First-principles data

Si at the Σ11 (332)[1-10] symmetric tilt grain boundary in bcc W, substituting for W 0.6 Å from the boundary plane, one solute atom per 0.94 nm²
functional: DFT-r2SCAN
remark: this method missed its lab check
segregation energy from a substitutional site in bulk W (negative if bound): -1.36 eV